Calculated properties

[DFT-r2SCAN] rhombohedral Tb2CoOs3 in R-3m, no. 166 (remark: 4f moments left out): maximum local magnetic moment = 1.50 μB, J_s = 0.13 T, absolute spin polarisation at the Fermi level = 28 %, energy advantage of parallel spin alignment over the best alternative arrangement = 16 meV per magnetic atom
[DFT-r2SCAN] Ti2Cr2C3 in R-3m: maximum local magnetic moment = 2.03 μB, J_s = 0.00 T, absolute spin polarisation at the Fermi level = 0.00 %, energy advantage of parallel spin alignment over the best alternative arrangement = -214 meV per magnetic atom
[r2SCAN+U] orthorhombic BaMn2O(PO4)2 in Pnma, no. 62: maximum local magnetic moment = 3.43 μB, J_s = 0.00 T, energy advantage of parallel spin alignment over the best alternative arrangement = -1 meV per magnetic atom
[DFT-r2SCAN] Nb2Cr2C3 in Cmcm: maximum local magnetic moment = 1.64 μB, J_s = 0.00 T, absolute spin polarisation at the Fermi level = 0.00 %, energy advantage of parallel spin alignment over the best alternative arrangement = -101 meV per magnetic atom
[r2SCAN+U] monoclinic Li5VSi2O8 in C2, no. 5 (remark: the magnetic order is undecided): maximum local magnetic moment = 1.46 μB, J_s = 0.14 T, energy advantage of parallel spin alignment over the best alternative arrangement = 0.0 meV per magnetic atom
[DFT-r2SCAN] Ti4Ni2O in Fd-3m: maximum local magnetic moment = 0.46 μB, J_s = 0.40 T, absolute spin polarisation at the Fermi level = 43 %, energy advantage of parallel spin alignment over the best alternative arrangement = 7 meV per magnetic atom
[DFT-r2SCAN] orthorhombic HoTiFe8Co3 in Imm2, no. 44 (remark: 4f moments left out): maximum local magnetic moment = 2.83 μB, J_s = 1.61 T, absolute spin polarisation at the Fermi level = 31 %, energy advantage of parallel spin alignment over the best alternative arrangement = 93 meV per magnetic atom
[DFT-r2SCAN] trigonal Tm6MnGe2S14 in P3, no. 143 (remark: 4f moments left out; the magnetic order is undecided): maximum local magnetic moment = 4.21 μB, J_s = 0.12 T, energy advantage of parallel spin alignment over the best alternative arrangement = -3 meV per magnetic atom
[r2SCAN+rVV10] monoclinic Na2MnO3 in C2/m, no. 12: maximum local magnetic moment = 2.53 μB, J_s = 0.00 T, energy advantage of parallel spin alignment over the best alternative arrangement = -24 meV per magnetic atom
[r2SCAN+rVV10] CePO4 in P6222 (remark: the magnetic order is undecided): maximum local magnetic moment = 0.95 μB, J_s = 0.04 T, energy advantage of parallel spin alignment over the best alternative arrangement = 0.0 meV per magnetic atom
[DFT-r2SCAN] Fe2C in Pnnm (remark: the magnetic order is undecided): maximum local magnetic moment = 1.94 μB, J_s = 1.58 T, absolute spin polarisation at the Fermi level = 68 %, energy advantage of parallel spin alignment over the best alternative arrangement = 3 meV per magnetic atom [lab value: Fe2C (ε): saturation moment per atom 1.15 μB]
[DFT-r2SCAN] monoclinic Ca2FeTaO6 in P2_1/m, no. 11: maximum local magnetic moment = 3.87 μB, J_s = 0.00 T, energy advantage of parallel spin alignment over the best alternative arrangement = -130 meV per magnetic atom